Task: estimate the SevenNet-l3i5 (machine-learned potential) result for PtNi$_3$Sn$_2$Si$_2$ [Pm].
Answer: minimum optical phonon frequency ω$_{min}$ at the Γ point (imaginary modes negative) 81.11 cm⁻¹

Task: estimate the MACE-MPA-0 (machine-learned potential) result for CdSnO$_3$ [R3m].
Answer: minimum optical phonon frequency ω$_{min}$ at the Γ point (imaginary modes negative) 93.10 cm⁻¹

Q: What does DFT-LDA give for CdZn$_2$STe$_2$ [Cm]?
A: The minimum optical phonon frequency ω$_{min}$ at the Γ point (imaginary modes negative) is 44.05 cm⁻¹.

Q: What does MACE-MPA-0 (machine-learned potential) give for hcp Pt [P63/mmc] (+4.5% biaxial strain in the (0001) plane)?
A: The minimum optical phonon frequency ω$_{min}$ at the Γ point (imaginary modes negative) is 34.74 cm⁻¹.

Q: What does GGA-PBEsol give for SnPbS$_2$ [P4/nmm] (in the SnPbSe$_2$ lattice)?
A: The minimum optical phonon frequency ω$_{min}$ at the Γ point (imaginary modes negative) is -87.97 cm⁻¹.

Q: What does GFN1-xTB (tight binding) give for Ga$_3$AlN$_4$ [P3m1] (+2% biaxial strain parallel to (0001))?
A: The minimum optical phonon frequency ω$_{min}$ at the Γ point (imaginary modes negative) is 71.75 cm⁻¹.

Task: estimate the GGA-PBE result for MnZnOS [P3m1] (uniaxial [0001] strain of -2.25%).
Answer: minimum optical phonon frequency ω$_{min}$ at the Γ point (imaginary modes negative) 74.77 cm⁻¹

Q: What does PET-OMat-S+D3(BJ) (machine-learned potential) give for KNbO$_3$ [C2/m]?
A: The minimum optical phonon frequency ω$_{min}$ at the Γ point (imaginary modes negative) is -37.64 cm⁻¹.

Task: estimate the SevenNet-l3i5+D3(BJ) (machine-learned potential) result for Sc$_5$AlN$_6$ [P2/m].
Answer: minimum optical phonon frequency ω$_{min}$ at the Γ point (imaginary modes negative) 138.5 cm⁻¹

Task: estimate the PET-OMat-S (machine-learned potential) result for Cs4HgNi3F12 [R-3m].
Answer: minimum optical phonon frequency ω$_{min}$ at the Γ point (imaginary modes negative) 48.16 cm⁻¹

Task: estimate the GGA-PBE result for WO3 [Pm-3m] (+2% biaxial strain in the (110) plane).
Answer: minimum optical phonon frequency ω$_{min}$ at the Γ point (imaginary modes negative) -373.6 cm⁻¹

Q: What does PET-OMat-S (machine-learned potential) give for Ga3AlAs4 [Amm2] (at 4 GPa)?
A: The minimum optical phonon frequency ω$_{min}$ at the Γ point (imaginary modes negative) is 49.84 cm⁻¹.

Q: What does GGA-PBEsol give for ScTlS$_2$ [P6$_3$/mmc]?
A: The minimum optical phonon frequency ω$_{min}$ at the Γ point (imaginary modes negative) is 34.76 cm⁻¹, the relative permittivity ε$_r$ (electronic contribution, averaged over directions) is 9.396 and the mean long-wavelength refractive index is 3.065.

Q: What does r²SCAN give for Al$_5$GaN$_6$ [P31m]?
A: The minimum optical phonon frequency ω$_{min}$ at the Γ point (imaginary modes negative) is 212.8 cm⁻¹, the relative permittivity ε$_r$ (electronic contribution, averaged over directions) is 4.382, the mean long-wavelength refractive index is 2.093 and the Δn (n$_e$ − n$_o$) is 0.043.

Q: What does MACE-MPA-0 (machine-learned potential) give for NbZr$_2$GeO$_8$ [P$\bar{4}$m2]?
A: The minimum optical phonon frequency ω$_{min}$ at the Γ point (imaginary modes negative) is -66.36 cm⁻¹.

Q: What does PET-OMAD-S+D3(BJ) (machine-learned potential) give for TaAs2 [C2/m] (+1.6% biaxial strain in the (010) plane, other dimensions held)?
A: The minimum optical phonon frequency ω$_{min}$ at the Γ point (imaginary modes negative) is 118.8 cm⁻¹.

Q: What does GGA-PBE give for L21 Ni$_2$ZnGe (pressurized to 3 GPa)?
A: The minimum optical phonon frequency ω$_{min}$ at the Γ point (imaginary modes negative) is 144.1 cm⁻¹.

Q: What does PET-OMat-S (machine-learned potential) give for PtCo$_2$Ni [P3m1]?
A: The minimum optical phonon frequency ω$_{min}$ at the Γ point (imaginary modes negative) is 77.16 cm⁻¹.

Task: estimate the PW91 result for Li$_2$CuAs [Fm$\bar{3}$m].
Answer: minimum optical phonon frequency ω$_{min}$ at the Γ point (imaginary modes negative) 54.84 cm⁻¹

Q: What does MACE-MPA-0 (machine-learned potential) give for LuYbAl$_2$O$_6$ [P$\bar{3}$m1]?
A: The minimum optical phonon frequency ω$_{min}$ at the Γ point (imaginary modes negative) is 66.51 cm⁻¹.

Q: What does PBE+D3(BJ) give for Ga$_2$Al$_2$Se$_3$S [P3m1] (pressurized to 1.5 GPa)?
A: The minimum optical phonon frequency ω$_{min}$ at the Γ point (imaginary modes negative) is 18.63 cm⁻¹.

Task: estimate the SevenNet-0 (machine-learned potential) result for MgAg [R$\bar{3}$m].
Answer: minimum optical phonon frequency ω$_{min}$ at the Γ point (imaginary modes negative) 124.0 cm⁻¹

Q: What does GFN1-xTB (tight binding) give for In6P5As [C222] (-0.8% biaxial strain in the (001) plane)?
A: The minimum optical phonon frequency ω$_{min}$ at the Γ point (imaginary modes negative) is 42.78 cm⁻¹.

Task: estimate the r2SCAN+rVV10 result for rhombohedral Bi2Se3 [R-3m].
Answer: minimum optical phonon frequency ω$_{min}$ at the Γ point (imaginary modes negative) 40.25 cm⁻¹